DFT (r2SCAN) predicts that tetragonal Lu2Ir5InB2 in No. 127 has a density of 16.44 g/cm³, an energy above competing phases of -54 meV/atom, a cohesive energy of 6.71 eV/atom and a states at Fermi level of 0.20 per eV per atom.
DFT (r2SCAN) predicts that monoclinic Sc10TaNb9O40 in No. 5 (remark: without LO-TO splitting) has a highest zone-center phonon frequency of 828 cm⁻¹.
DFT (r2SCAN) predicts that orthorhombic CsPt9AgGeSb2 in No. 38 has a bulk modulus of 79 GPa.
DFT (r2SCAN) predicts that tetragonal BaAgCuSiTe4 in No. 82 has a density of 5.66 g/cm³, an energy above competing phases of 54 meV/atom and a cohesive energy of 3.41 eV/atom.
phonons at Γ and the response to a field (r2SCAN+rVV10) predicts that hexagonal Sr3BiN in No. 194 (temperature: 600, bands: hse06, carriers: holes, doping: 19) has a static permittivity, as AMSET was given it of 23.2 and a polar phonon's effective energy of 25 meV.
r2SCAN+U gives monoclinic NaNi3O6 in No. 12 a volume of 11.5 Å³ per atom.
r2SCAN+rVV10 gives Sc3SiSe2 in Immm a volume of 20.3 Å³ per atom.
Boltzmann equation in the hybrid HSE06 gives Zn3CrN4 in Pmn21 a share of the lattice thermal conductivity that is tunnelling between modes at 300 K by the Boltzmann equation in HSE06 of 0.97 %, a ratio of the best direction's lattice thermal conductivity to the worst's at 300 K by the Boltzmann equation in HSE06 of 1.13, a lattice thermal conductivity in its worst direction at 300 K by the Boltzmann equation in HSE06 of 25.16 W/(m K), a mean width of the phonons, as a share of their frequency, at 300 K by the Boltzmann equation in HSE06 of 1.91 % and a mean lattice thermal conductivity in HSE06 at 300 K of 26.6 W/(m K).